Simulation summary

* KBi(CO3)2 (C2/c), (11-1) surface: r²SCAN surface energy γ 0.3 J m-2
* Gd₁₅Cu₁₆ScO₄₈ (R3, no. 146): HSE06 (remark: the magnetic order is undecided) largest atomic magnetic moment 6.88 μB, μ_0M_s 0.09 T
* MgAu₂Ga (112̄0) (P6₃/mmc, no. 194): r2SCAN+rVV10 surface energy γ 1.2 J m-2
* Ba₈Sr₇Bi₈In₈ZrO₄₈ (11̄1) (P1, no. 1): r²SCAN (remark: may be polar) surface energy γ 1.0 J m-2